DFT results

O interstitial near the o-Hf<sub>0.5</sub>Zr<sub>0.5</sub>O<sub>2</sub>(100)/a-SiO<sub>2</sub> interface, depth 0.8 Å in amorphous SiO<sub>2</sub> measured from interface 2, bonds to 1 O and 1 Si in the +2 charge state and to 1 Hf and 2 Si in the -2 state / TASK (remark: one site in one model; shallow levels aren't counted; includes a wider rearrangement of the stack; its rebonding leaves an atom further out short of a bond) / stable charge with the Fermi level at the VBM of orthorhombic Hf0.5Zr0.5O2: 2 e / stable charge with the Fermi level at the CBM of orthorhombic Hf0.5Zr0.5O2: -2 e
an O vacancy with added N near the interface of orthorhombic Hf0.5Zr0.5O2(100) on amorphous Al2O3, 0.0 Å into the amorphous Al2O3 from interface 1 / TASK (remark: one site in one model; shallow levels aren't counted; includes a wider rearrangement of the stack; a more oxidized form may be more stable; its depth differs with its charge) / stable charge with the Fermi level at the VBM of orthorhombic Hf0.5Zr0.5O2: 5 e / stable charge with the Fermi level at the CBM of orthorhombic Hf0.5Zr0.5O2: -1 e